Calculated properties

formula  system  functional  remark  ⁸⁹Y Fermi contact coupling a_iso [MHz]  ⁸⁹Y dipolar hyperfine coupling constant T (A∥ = A_iso + 2T) [MHz]
beta-Si3N4  yttrium atom occupying a silicon lattice site (Y_Si), charge -2, spin 1/2, about Cs symmetry, nucleus: Y with 5 N at 2.11 to 2.75 Å, part of the defect and with the most spin  DFT-HSE06  hardly checked against measurements for such a metal; this charge is never the stable one; the orbital term is left out, and may be large; the isotropic part lacks core polarization  -18.8  -6.36
monoclinic HfO2  yttrium–vacancy defect pair (Y_Hf–V_O), charge 0, spin 1/2, on the O site with 3 Hf at a mean 2.08 Å, about C1 symmetry, nucleus: Y with 6 O at 2.14 to 2.29 Å, part of the defect, 4.03 Å from the atom with the most spin  DD-PBE0 on HSE06 geometries  hardly checked against measurements for such a metal; the isotropic part lacks core polarization  -46.5  -4.70
cubic Y2O3  oxygen vacancy (V_O), charge -1, spin 1/2, about C1 symmetry, nucleus: Y with 5 O at 2.23 to 2.33 Å, 3.55 Å from the atom with the most spin  DD-PBE0 on HSE06 geometries  hardly checked against measurements for such a metal; the orbital term is left out, and may be large; the isotropic part lacks core polarization  16.2  1.81